{"compound": "3C-SiC", "space_group": "F-43m", "system": "Ti on Si's site, neutral, 1e20 defects/cm³", "method": "r2SCAN + T-matrix and Boltzmann transport", "remark": "this method missed its lab check; may not be converged in the phonon mesh", "κ_lat at 300 K with boundary scattering (L = 20 nm) [W/mK]": 31.1, "κ_lat at 300 K with boundary scattering (L = 100 nm) [W/mK]": 71.2, "κ_lat at 300 K with boundary scattering (L = 1000 nm) [W/mK]": 133}